Computed values

[HSE06] HfO2 [Pca21], N on O's site next to Sc on Hf's site, charge +3, spin 1/2, on the O site with 3 Hf at a mean 2.10 Å, about C1 symmetry, nucleus: O with 4 Hf at 2.11 to 2.34 Å, 3.61 Å from the atom with the most spin (remark: the electron may be partly the host's own): principal ¹⁷O hyperfine value (smallest in size) = -1.61 MHz, principal ¹⁷O hyperfine value (middle in size) = -1.65 MHz, principal ¹⁷O hyperfine value (largest in size) = -6.39 MHz, core-polarization part of the isotropic ¹⁷O hyperfine coupling = 1.15 MHz